DFT results

## D022-Ga3Ti, on the lattice of TiAl3
DFT (PBEsol) results
in-plane ρ_0 × λ (⊥ c): 14.05 10⁻¹⁶ Ω m²
ρ × λ parallel to the c axis: 14.51 10⁻¹⁶ Ω m²